amorphous InGaZnO4 quenched at 3 K/ps, O atom (bonded to 2 In, 1 Ga and 1 Zn; 2.93 Å from the defect) at interstitial H (charge -1; as a hydroxyl; nearest metals Zn at 2.3 Å, Zn at 2.5 Å, In at 2.6 Å, In at 2.6 Å and Ga at 3.0 Å); HSE06 on r2SCAN geometries (remark: such values missed their lab check; a learned potential made the glass; it may ionize in a larger cell; metals trap two of the electrons, and in HSE06 such forms are almost never as stable as charge +1); ¹⁷O quadrupole coupling constant (C_Q) 1.10 MHz